DFT results

When Na2Mn5O10 (space group C2/m, #12) is calculated with r2SCAN+U, the E_f is -1.95 eV atom⁻¹.